gallium monophosphide, Nb_Ga by HSE06 → zero-phonon line energy E_ZPL for capture of an electron by the defect with charge +1 1.74 eV, lattice relaxation energy for electron capture by the +1 charge state 0.15 eV, mean energy of the phonons coupled to electron capture by a center of charge +1 33 meV, Huang–Rhys factor S (lower bound, electron capture, q = +1) 4.4, classical ΔEb for nonradiative electron capture at charge +1 4.28 eV, PL band maximum ħω_max for radiative capture of a CBM electron in charge state +1 1.59 eV
titanium(III) nitride (Fm-3m), P_i, P kicks out one N and occupies its site, PH3 and H2 partial pressures of 1 bar each, neglecting compound formation by RPBE on rescaled r²SCAN geometries (remark: not checked against measurements; the small cell strains the interstitial, raising its energy) → log₁₀ ceq (dissolved P atoms per host atom, T = 100 °C) -105.2, log₁₀ ceq (dissolved P atoms per host atom, T = 400 °C) -57.8, log₁₀ ceq (dissolved P atoms per host atom, T = 800 °C) -35.7
amorphous indium gallium zinc oxide with an atomic ratio of In:Ga:Zn = 2:1:3, O atom (bonded to 1 In and 2 Zn; 3.55 Å from the defect) at interstitial H (charge -1; as H on metal; nearest metals Ga at 1.6 Å, In at 2.1 Å, In at 2.9 Å, Zn at 3.4 Å and Ga at 3.7 Å) by HSE06 on r²SCAN geometries (remark: such values missed their lab check; a learned potential made the glass; usually not the lowest form at this charge; includes a lasting rearrangement of the glass) → ¹⁷O C_Q 3.89 MHz
amorphous Al2O3 on amorphous InGaZnO4, O atom (bonded to 1 H at 0.97 Å, 1 Zn at 2.04 Å and 2 In at 2.27 to 2.36 Å; bonded to the added H; 7.0 Å into the amorphous InGaZnO4 from the interface) at an O vacancy with added 2 H (charge +4; 6.3 Å into the amorphous InGaZnO4 from the interface) in a stack by HSE06 ΔSCF (remark: atoms' shifts narrowly missed their lab check; one small model of the interface; includes a wider rearrangement of the stack; an unsure alignment; the passivant doesn't stay bonded at the defect) → O 1s XPS peak shift toward higher binding energy from the average position inside the amorphous InGaZnO4 before the defect is introduced 2.13 eV
4H-carborundum, P_C–Mg_Si, 4H polytype, charge +2, spin 3/2, on the quasi-cubic site of C and the quasi-cubic site of Si, about C3v symmetry, nucleus: C with 4 Si at 1.85 to 1.89 Å, 2.97 Å from the atom with the most spin, mean of 6 alike by PBEsol on HSE06 geometries → A_iso(¹³C) 0.79 MHz, ¹³C anisotropic hyperfine parameter b (A∥ = a + 2b) 0.81 MHz, net spin within the atom's Voronoi cell 0.025 electrons
OH/H-terminated Si0.5Ge0.5(100) (OH on Si and H on Ge of each dimer, alternating sides along the row), adsorbed product of the step O-H* + Ti(NMe2)4 → O-Ti(NMe2)3* + HNMe2, adsorbate coverage of 0.82 per nm² by r²SCAN on r²SCAN+rVV10 geometries (remark: one random arrangement of the alloy; the product may have lower forms) → vacuum-level shift upon adsorption (vs. the adsorbate-free surface) -0.29 eV
reaction MoH2Cp2* → MoHCp2* + H* on Si-terminated tetragonal MoSi2(112) precovered with 7.3 H per nm², lateral cell area: 1.65 nm² by optB88-vdW//rev-vdW-DF2 (remark: the same calculation in rev-vdW-DF2 missed its lab check on clean surfaces' barriers; the surface itself rearranges; any barrier to entering the layer is left out) → transition-state energy referenced to the vapor-phase reactant -0.80 eV
reactant complex of the gas-phase abstraction Ir(Me-amd)(CO)2 + NH2 → Ir(CH3NC(CH2)NCH3)(CO)2 + NH3, doublet; Me-amd: N,N'-dimethylacetamidinate by r²SCAN-D4//ωB97X-D3(BJ) (remark: not checked against measurements) → enthalpy minus the summed enthalpies of the isolated reactants, all at 298 K -18.8 kJ mol⁻¹